Computed values

pseudomorphic Si$_{0.5}$Ge$_{0.5}$/Si(001), Si atom (bonded to 3 Si at 2.35 to 2.39 Å; 2.1 Å from the defect's centre; 0.7 Å into the Si0.5Ge0.5 from the interface) at a Si vacancy (charge -1; spin moment 1 μB; 2.1 Å into the Si0.5Ge0.5 from the interface) in a stack / PBEsol ΔSCF on HSE06 geometries (remark: atoms' shifts narrowly missed their lab check; one small model of the interface; the frozen core made Si's shifts 12% too large in test molecules) / initial-state part of the defect-induced Si 2p BE shift (same atom, with vs. without the defect) -0.29 eV